Simulation summary

formula; symmetry; case; functional; remark; result
trigonal AlFeCr7Ta3; P3m1; -; SevenNet-0 (machine-learned potential); -; bulk modulus B 228 GPa
Mg3Pb4S7; R-3m; +2.25% shear strain between [1-100] and [0001]; HSE; -; "mean nearest-neighbor separation 2.788 Å; shortest bond length from Pb to its first coordination sphere 2.911 Å; maximum distance from Pb to its first-shell neighbors 2.976 Å"
tetragonal Cu3AsTe4; I-42m; shear strain of +4.5% between the [110] and [001] directions; HSE; -; density of states within about 0.2 eV of the Fermi energy 0.141 states/eV per atom
monoclinic InPdF6; C2/m; -; DFT-LDA; doubtful: it includes the strain energy of another functional's geometry; formation energy per atom -1.92 eV atom⁻¹
trigonal GaInNSb; P3m1; -; SevenNet-0 (machine-learned potential); doubtful: it relaxed to a cell whose proportions differ from the given one's by over 8%; formation energy per atom 0.09 eV atom⁻¹
orthorhombic NaCs3Te4; Immm; uniaxial [001] strain of +0.8%; PET-OMAD-S (machine-learned potential); -; "E_strained − E_unstrained 0.224 meV/atom; uniaxial tensile stress (negative in compression) 0.192 GPa"
RuP; Pnma; -; r²SCAN; -; cell volume per atom 13.5 Å³ per atom
rhombohedral Zn4CdS2Se3; R3m; (0001) in-plane biaxial strain of +2.4%; r²SCAN; -; "hole effective mass m_h* harmonically averaged over directions 0.425 m_e; E_strained − E_unstrained 9.698 meV/atom; mean in-plane stress (negative in compression) 2.867 GPa"